Crystal & Method & Shortest W-H distance (centre to ligand) [Å] & Longest W-H distance (centre to ligand) [Å] & Intrinsic atomic orbital charge on the central W [e] & Bader charge on the central W [e] \\
\hline
gaseous WH5 & PBE0-D3(BJ) & 1.663 & 1.717 & 0.77 & 1.65 \\